Calculated properties

[r2SCAN+rVV10 with HSE06 band edges] ZnPS3/phosphorene van der Waals heterostructure (remark: this method failed a lab check: barrier for holes): hole barrier from the lower sheet into the upper = 1.38 eV
[r2SCAN+rVV10 with HSE06 band edges] film of fcc Au(111) on monoclinic Bi2Se3O10(100), coincidence cell 2 (remark: this method failed a lab check: a barrier's change between two metals on one substrate): electron barrier = 0.637 eV, hole barrier = 4.06 eV
[r2SCAN+rVV10 with HSE06 band edges] monolayer MoSSe (S side down) on a NbN(100) electrode (remark: this method failed a lab check: a barrier's change between two contacts, against spectra): electron barrier = 0.349 eV, hole barrier = 1.60 eV
[r2SCAN+rVV10 with HSE06 band edges] HfNBr on ZrNCl (remark: this method failed a lab check: barrier for holes): hole barrier from the lower sheet into the upper = -0.433 eV
[r2SCAN+rVV10 with HSE06 band edges] rhombohedral KLaS2(10-14)/cubic BaSnO3(110) stack: valence offset (film less substrate) = 1.84 eV, conduction offset (film less substrate) = 2.70 eV
[r2SCAN+rVV10] tetragonal RbN3(100)/monoclinic BiVO4(110) interface: work of separation = 0.560 J/m², shortest distance across = 2.57 Å, interface dipole = -0.298 eV
[r2SCAN+rVV10 with HSE06 band edges] monolayer Bi2Te3 on an Au(100) electrode (remark: this method failed a lab check: a barrier's change between two contacts, against spectra): hole barrier = 1.23 eV
[r2SCAN+rVV10 with HSE06 band edges] film of cubic HfN(100) on L-Mg2NF(001) (remark: this method failed a lab check: a barrier's change between two metals on one substrate): electron barrier = 0.0127 eV, hole barrier = 3.66 eV
[r2SCAN+rVV10] fcc Pt(110)/cubic HoTl(110) interface, coincidence cell 2: work of separation = 4.32 J/m², shortest distance across = 2.54 Å, contact potential = 1.64 eV
[r2SCAN+rVV10] rhombohedral RbHoO2(10-14)/perovskite LaLuO3(111) interface: work of separation = 1.31 J/m², shortest distance across = 2.20 Å, interface dipole = -0.641 eV
[r2SCAN+rVV10] fcc Ag(111)/palmierite-type Ba3V2O8(0001) interface: shortest distance across = 3.09 Å, interface dipole = 1.92 eV
[r2SCAN+rVV10 with HSE06 band edges] P42/mnm MgF2(101) on R-3m CdCN2(01-12): valence offset (film less substrate) = -4.16 eV, conduction offset (film less substrate) = 1.87 eV
[r2SCAN+rVV10] TiAl(101) on Sr-ended SrHfO3(101) (orthorhombic perovskite structure) (remark: this method failed a lab check: a work of adhesion's change between two substrates): work of separation = 1.28 J/m², work of adhesion (at most twice the metal's surface energy) = 1.28 J/m², contact angle = 112 degrees
[r2SCAN] YCoSi2 in Cmcm, (131) surface, no spin: surface energy = 1.51 J/m²
[r2SCAN+rVV10 with HSE06 band edges] cubic BAs(110)/rhombohedral GaBO3(10-14) stack: valence offset (film less substrate) = 4.29 eV, conduction offset (film less substrate) = -0.267 eV
[r2SCAN+rVV10] β-NaN3(01-12)/hexagonal BN(0001) interface: work of separation = 0.264 J/m², shortest distance across = 3.01 Å, interface dipole = 0.263 eV